First-principles data

When the reaction O-H* + HfCp2Cl2 → O-Hf(C5H5)2Cl* + HCl (HfCp2Cl2 = dichlorobis(cyclopentadienyl)hafnium) at a full inhibitor layer of bis(dimethylamino)dimethylsilane (bound by SiMe2(NMe2)2 + H* → SiC4H12N* + C2H7N; 2.1 per nm²), less one molecule per cell, on a-SiO2 with a surface OH coverage of 4.1 per nm² (surface cell area 1.45 nm², p = 10 Pa) is calculated with transition-state theory on HSE06-D3(BJ)//r2SCAN+rVV10 (remark: not checked against measurements; one patch of a glass that a learned potential made; the reference layer relaxed to a lower form; the slab has a lower form; with estimated vibrations), the lg(r_net / s⁻¹) per site, competing pathways excluded, T = 150 °C is -5.1, the lg(r_net / s⁻¹) per site, competing pathways excluded, T = 250 °C is -4.6 and the lg(r_net / s⁻¹) per site, competing pathways excluded, T = 350 °C is -4.2.
We ran transition-state theory on optB88-vdW//r2SCAN+rVV10 on the reaction MoF6 → MoF5* + F* at a full inhibitor layer of ethanol (bound by EtOH + OH* → C2H5O* + H2O; 5.4 per nm²), less one molecule per cell, on amorphous Al2O3 with 7.2 OH per nm² (1.11 nm² cell, gas at 10 Pa) (remark: not checked against measurements; one patch of a glass that a learned potential made; other bonds change too; the product can fall back, so it assumes a further step that takes 1 s; the slab has a lower form; with estimated vibrations) and found that its lg(r_net / s⁻¹) per site, competing pathways excluded, T = 250 °C is -6.9, its lg(r_net / s⁻¹) per site, competing pathways excluded, T = 400 °C is -6.0 and its lg(r_net / s⁻¹) per site, competing pathways excluded, T = 550 °C is -7.0.
When the reaction MoCl5 → MoCl5* (between the inhibitors) at a full inhibitor layer of acetylacetone (enol) (bound by Hacac → C5H7O2* + ½ H2; 2.5 per nm²) on bare Ru(0001) (1.57 nm² cell, gas at 10 Pa) is calculated with transition-state theory on optB88-vdW//r2SCAN+rVV10 (remark: not checked against measurements; from a constrained structure, not a true saddle; its electronic state is in doubt; the adsorbed precursor is ionized, so this holds only at about one per cell; the inhibitors move aside, over an unknown barrier; the top may be a constrained point on the way into the layer; with estimated vibrations), the lg(r_net / s⁻¹) per site, competing pathways excluded, T = 250 °C is 4.1, the lg(r_net / s⁻¹) per site, competing pathways excluded, T = 400 °C is 4.1 and the lg(r_net / s⁻¹) per site, competing pathways excluded, T = 550 °C is 4.0.
When the reaction O-H* + Ru(tmm)(CO)3 → O-Ru(CO)3(tmm·H)* (Ru(tmm)(CO)3 = tricarbonyl(trimethylenemethane)ruthenium) at a full inhibitor layer of 3-hexyne (bound by hexyne + H* → C6H11*; 2.5 per nm²) on amorphous HfO2 with 6.7 OH per nm² (1.19 nm² cell, gas at 10 Pa) is calculated with transition-state theory on ωB97M-V//r2SCAN+rVV10 (remark: not checked against measurements; one patch of a glass that a learned potential made; the product can fall back, so it assumes a further step that takes 1 s; with estimated vibrations), the lg(r_net / s⁻¹) per site, competing pathways excluded, T = 150 °C is -26.8, the lg(r_net / s⁻¹) per site, competing pathways excluded, T = 250 °C is -22.1 and the lg(r_net / s⁻¹) per site, competing pathways excluded, T = 350 °C is -19.2.